Computed values

Mg4Ga4PN3 (space group I4mm) / PET-OMAD-S (machine-learned potential) (remark: doubtful: the cell and its end members may not have kept one structure) / MgGaN–MgGaP mixing energy (P4/nmm endmembers as reference) 102.5 meV atom⁻¹